## a-InGaZnO4 cooled at a rate of 270 × 10¹² K/s, metal with a share of the trapped electrons at an O vacancy (charge 0)
LAK ΔSCF on r2SCAN geometries results
remark: not checked against measurements; a learned potential made the glass; some sites aren't minima in HSE06; some sites include a lasting rearrangement of the glass
ΔEB(In 3d) relative to the In average in the defect-free film (mean of 28 sites where the atom is In): -0.23 eV
In 3d CLS (min. of 28 In sites, site BE minus average In BE in the defect-free film): -0.79 eV
In 3d core-level shift (CLS) from the mean In 3d BE of the defect-free film, maximum across the 28 sites that are In: 0.30 eV
1-standard-deviation spread of the In 3d XPS chemical shift over the 28 sites at which that atom is indium: 0.26 eV
In 3d BE shift vs. the defect-free film's In mean (average of the 5 sites with 3 O as bonded neighbors): -0.09 eV
In 3d BE shift vs. the defect-free film's In mean (average of the 16 sites with 4 O as bonded neighbors): -0.30 eV